N2H4 adsorbed on bare rutile-phase SnO2(110), undissociated, 0.78 molecules/nm² by r²SCAN+rVV10 → net Bader charge on the adsorbate 0.22 e, vacuum level shift on adsorption -1.16 eV
AlMe2(OiPr) adsorbed on a free monolayer of WSe2, undissociated, 0.66 molecules/nm² by r²SCAN+rVV10 → net Bader charge on the adsorbate -0.01 e, vacuum level shift on adsorption 0.09 eV
(CH3)2NNH2 adsorbate on the Ir(111) slab with a pre-existing adlayer of 1.9 Cp rings/nm², in-plane cell area 1.61 nm² by rev-vdW-DF2 (remark: the layer has a lower arrangement that the search missed) → net Bader charge on the adsorbate 0.16 e, work function change on adsorption -0.21 eV, highest harmonic wavenumber of the adsorbate 3198 cm-1
CHCCHCHO/Pt(111) by rev-vdW-DF2 → net Bader charge on the adsorbate -0.33 e, work function change on adsorption (one adsorbate per 1.29 nm²) -0.66 eV, highest harmonic wavenumber of the adsorbate 3035 cm-1
CH3 adsorbed on Al-terminated θ-CuAl2(001) precovered with 2.2 hfac per nm², 1.83 nm² cell, hfac: hexafluoroacetylacetonate by rev-vdW-DF2 (remark: the surface itself rearranges; the layer rearranges into a lower form than its reference; the search may have missed a lower arrangement of the layer) → net Bader charge on the adsorbate -0.66 e, work function change on adsorption 0.00 eV, highest harmonic wavenumber of the adsorbate 3042 cm-1
AlCl3 adsorbed on an aluminum-terminated Al3Ta(110) slab precovered with 5.7 iodine atoms per nm², in-plane cell area 1.4 nm² by rev-vdW-DF2 → net Bader charge on the adsorbate -0.14 e, work function change on adsorption 0.47 eV, highest harmonic wavenumber of the adsorbate 559 cm-1
Al(C2H5)3 on the Al-terminated RuAl(100) surface with a precoverage of 3.1 Cp per nm², in-plane cell area 1.61 nm² by rev-vdW-DF2 → net Bader charge on the adsorbate -0.01 e, work function change on adsorption 0.27 eV, highest harmonic wavenumber of the adsorbate 2983 cm-1
1,3-cyclohexadiene adsorbed on Mo(110) precovered with 3.6 PF3 per nm², 1.12 nm² cell, chd: 1,3-cyclohexadiene by rev-vdW-DF2 → net Bader charge on the adsorbate -0.75 e, work function change on adsorption -0.33 eV, highest harmonic wavenumber of the adsorbate 3076 cm-1
N adatom on Ru(0001) precovered with 2.0 CH2CHCHCH2 per nm², in-plane cell area 1.02 nm² by rev-vdW-DF2 → net Bader charge on the adsorbate -0.90 e, work function change on adsorption 0.09 eV, highest harmonic wavenumber of the adsorbate 537 cm-1
SiH2CH3* on Ni/Si-terminated NiSi(111) precovered with 1.7 CH2CHCH2/nm², in-plane cell area 1.16 nm² by rev-vdW-DF2 → net Bader charge on the adsorbate 0.04 e, work function change on adsorption -0.03 eV, highest harmonic wavenumber of the adsorbate 3017 cm-1
NH at Al-terminated ZrAl3(110) (D0₂₃ phase) by rev-vdW-DF2 → net Bader charge on the adsorbate -1.55 e, work function change on adsorption (one adsorbate per 1.47 nm²) -0.10 eV, highest harmonic wavenumber of the adsorbate 3417 cm-1
HBr on F/H-terminated GaN(10-10) (one F atop every surface Ga, one H atop every surface N), undissociated, 1.01 molecules/nm² by r²SCAN+rVV10 → net Bader charge on the adsorbate 0.05 e, vacuum level shift on adsorption -0.12 eV
SiHCl3 on the Si-terminated CoSi2(111) surface with a precoverage of 4.0 Cp per nm², in-plane cell area 1.49 nm² by rev-vdW-DF2 (remark: the layer has a lower arrangement that the search missed) → net Bader charge on the adsorbate -0.01 e, work function change on adsorption 0.11 eV, highest harmonic wavenumber of the adsorbate 2264 cm-1
SiH3CH3 adsorbate on delta-Ni2Si(100) indexed with b < a < c, Ni termination, precovered with Si at 13.4 nm⁻², in-plane cell area 1.05 nm² by rev-vdW-DF2 → net Bader charge on the adsorbate -0.03 e, work function change on adsorption -0.17 eV, highest harmonic wavenumber of the adsorbate 3024 cm-1
Mo(CO)6 on Si(100)-(2×1) bearing a NH2–H pair on every dimer in the same-side (non-alternating) arrangement along the row, undissociated, 0.85 molecules/nm² by r²SCAN+rVV10 → net Bader charge on the adsorbate -0.07 e, vacuum level shift on adsorption 0.00 eV
bare m-ZrO2(-111) with adsorbed TiI4, undissociated, 0.75 molecules/nm² by r²SCAN+rVV10 (remark: at best metastable, as a reacted form is lower in r2SCAN+rVV10) → net Bader charge on the adsorbate -0.18 e, vacuum level shift on adsorption 0.46 eV